According to r2SCAN+rVV10, TiN(001) on Ti-ended Ti2AlC(0001) (211 MAX structure) has a work of separation (WoS) of 2.94 J m⁻², a metal–substrate work of adhesion Wa (not exceeding 2σ_metal) of 2.94 J m⁻², a contact angle of 49.7 ° and a separation between the metal and substrate slabs of 2.11 Å.